First-principles data

| formula | symmetry | functional | result |
|---|---|---|---|
| LaAu2Sn2 | I4/mmm | r²SCAN | interband ε2 at 0.5 eV 26; interband ε2 at 0.75 eV 16; interband ε2 at 1 eV 25; interband ε2 at 1.25 eV 32; interband ε2 at 1.5 eV 27; interband ε2 at 2 eV 20 |
| MgCuIn2 | Cmcm | r²SCAN | ⟨q_Bader⟩(Mg) 1.52 e; ⟨q_Bader⟩(Cu) -0.93 e; ⟨q_Bader⟩(In) -0.30 e |
| Ca4Rh | Cmce | r2SCAN+rVV10 | Ca 3d PDOS at EF (states/eV/Ca atom) 0.46; Rh 4d PDOS at EF (states/eV/Rh atom) 0.099 |
| C9H4Cl6O4 | P21 | r2SCAN+rVV10 | minimum H–O interatomic distance 1.01 Å; minimum C–H interatomic distance 1.09 Å; minimum C–O interatomic distance 1.22 Å; nearest-neighbour C–C distance 1.34 Å; minimum C–Cl interatomic distance 1.68 Å |
| SnGe | P63mc | r²SCAN | L* 74; CIELAB a* (+ red, − green) 0.00; CIE 1976 b* coordinate -6; C*ab 6 |
| Ag2PdO2 | Immm | r²SCAN | elastic constant C11 185 GPa; elastic constant C12 79.3 GPa; elastic constant C13 57.9 GPa; elastic constant C22 228 GPa; elastic constant C23 95.5 GPa; elastic constant C33 123 GPa |
| AuGaSe2 | C2 | r2SCAN+rVV10 | number of electrons in occupied 5d states per Au atom 9.6; occupied Au 5d band center relative to the valence band maximum -3.42 eV; number of electrons in occupied 4s states per Ga atom 1.1; occupied Ga 4s band center relative to the valence band maximum -7.20 eV; number of electrons in occupied 4p states per Ga atom 1.7; number of electrons in occupied 4p states per Se atom 4.4 |
| EuAlSn | P63/mmc | r²SCAN | spontaneous magnetization 1.02 T; spin polarization P at the Fermi energy 67 % |